Computed values

## rutile SnO2, point defect C_O, q = -1, spin S = 1/2
PBEsol results
on-site spring constant k_min of carbon in the most compliant direction: 3.7 eV/Å²
intermediate principal value of the onsite force-constant tensor Φii of the carbon atom: 19.4 eV/Å²
maximum principal value of the onsite force-constant tensor Φii of the carbon atom: 30.9 eV/Å²